Ir4Sb3Te5 in R3 / DFT (r2SCAN) / bulk elastic modulus 128 GPa
AgCu2O4 in C2/m / DFT (r2SCAN) / bulk elastic modulus 116 GPa
KY$_3$In$_2$Se$_6$ in C2/m, No. 12 / DFT (r2SCAN) / bulk elastic modulus 40 GPa
CrTi$_2$VN$_4$ in I$\bar{4}$m2, No. 119 / DFT (r2SCAN) / bulk elastic modulus 276 GPa